First-principles data

hydroxylated α-cristobalite SiO2(101) with 4.9 single silanols per nm², reaction O-H* + Ni(EtCp)2 → O-Ni(EtCp)* + EtCpH (first ligand exchange), 1.63 nm² surface cell | ωB97M-V//r2SCAN+rVV10 (remark: r2SCAN+rVV10 missed its lab check on barriers; a higher saddle may lie on the way) | activation barrier from the adsorbed state: 1.07 eV | ETS relative to separated reactants: 0.21 eV | reverse barrier from the adsorbed products: 0.72 eV | overall reaction barrier, maximum energy rise from any state to a subsequent state, including product desorption: 1.07 eV